Simulation summary

Task: estimate the DFT-r2SCAN result for the CuPdS2 (211) surface (Pmna).
Answer: electron work function 5.4 eV

Q: What does DFT-r2SCAN give for the TiTaSi (101) surface (Fmmm)?
A: The electron work function is 3.9 eV.